Y2VAsO8 (I-4m2); r2SCAN meta-GGA (remark: doubtful); harmonic average of the effective mass of holes over crystal directions: 3.796 m_0
Nb5Pd (Cmmm), (010) biaxial strain, ε = +2%; r2SCAN meta-GGA; a-axis lattice constant: 4.752 Å; lattice parameter b: 13.25 Å; c-axis lattice parameter: 3.387 Å; calculated density: 8.894 g/cm³; mean nearest-neighbor separation: 2.773 Å; minimum first-shell distance around Nb: 2.750 Å
GeSi4C (Imm2); PET-OMat-S (machine-learned potential); Hill shear modulus: 64.61 GPa; VRH-averaged elastic modulus E: 159.8 GPa; Poisson's ratio (Hill): 0.237; Vickers hardness (empirical model): 9.757 GPa; longitudinal wave velocity of the polycrystalline aggregate: 7.710 km s⁻¹; transverse wave speed cT in a polycrystalline solid: 4.527 km s⁻¹
Mg2AlGa3O8 (Cm); r2SCAN meta-GGA; volume: 9.2 Å^3/atom
Ru2CoAl3 (P4/mmm); HSE12; lowest zone-centre optic mode frequency (negative when imaginary): 132.9 cm-1
MgHgO2 (R-3m); HSE06 hybrid DFT; volume: 13.4 Å^3/atom
Ni4Ga3Ge (P4/mmm); SevenNet-l3i5 (machine-learned potential) (remark: doubtful: it relaxed to a cell whose proportions differ from the given one's by over 8%); lowest zone-centre optic mode frequency (negative when imaginary): 58.75 cm-1
GeSi4C4Sn (I-4), +1.5% strain along [001], no Poisson relaxation; optB88-vdW; calculated smallest valence-to-conduction band gap at the same k-point: 1.256 eV
AgNiSb2 (P-3m1); r2SCAN meta-GGA; volume: 20.6 Å^3/atom
KLaTi2O6 (C2/m), -1% uniaxial strain parallel to [010]; MACE-MPA-0 (machine-learned potential); total energy per atom referenced to zero strain: 0.730 meV atom⁻¹; longitudinal stress in uniaxial tension (+) or compression (−): -1.358 GPa
RbKInF5 (Pmmm); r²SCAN+D3(BJ)-ATM; calculated Eg: 5.63 eV
Mn2Ge2STe3 (R3m); N12 (remark: not the ground state; doubtful); density of states within about 0.2 eV of the Fermi energy: 0.590 states/eV per atom
HfMoSn2S8 (C2/m), at 1 GPa; GGA-PBEsol; calculated Eg: 0.00 eV
GaAl3As2PSb (Cm); r²SCAN+rVV10; enthalpy of formation: -0.46 eV per atom
Fe5Al4Si (P4/mmm); PBEsol+DMFT; max. long-lived d moment (PM state): 0.576 μB; maximum short-time (τ = 0) d-shell moment: 1.716 μB; mass enhancement m*/m: 1.612
ZnTaF6 (P312); GGA-PBEsol; bulk modulus B0: 44 GPa